DFT results

Ta2NbW6Al3 (#71); DFT (r2SCAN); transverse wave speed cT in a polycrystalline solid 1.828 km/s; θD from the mean sound velocity 244.4 K
Y3ScSi6Ge6 (#8); DFT (r2SCAN); transverse wave speed cT in a polycrystalline solid 3.559 km/s; θD from the mean sound velocity 436.6 K
TaMn5Al4 (#123); DFT (PBEsol); transverse wave speed cT in a polycrystalline solid 3.191 km/s; θD from the mean sound velocity 455.2 K
Pt8Cu3AgGa4 (#71); PET-OMAD-S (machine-learned potential); transverse wave speed cT in a polycrystalline solid 1.966 km/s; θD from the mean sound velocity 272.9 K
LaYTa2O8 (#5); MACE-MPA-0+D3(BJ) (machine-learned potential); transverse wave speed cT in a polycrystalline solid 2.963 km/s; θD from the mean sound velocity 418.4 K
NaAgAl2Se4 (#82); DFT (PBEsol); transverse wave speed cT in a polycrystalline solid 1.725 km/s; θD from the mean sound velocity 198.0 K
CdAl4SbAsP2Se (#6); PET-OMAD-S (machine-learned potential); transverse wave speed cT in a polycrystalline solid 2.815 km/s; θD from the mean sound velocity 325.4 K
ordered CdAs1.75P0.25 (#1); SevenNet-l3i5 (machine-learned potential); transverse wave speed cT in a polycrystalline solid 1.576 km/s; θD from the mean sound velocity 173.9 K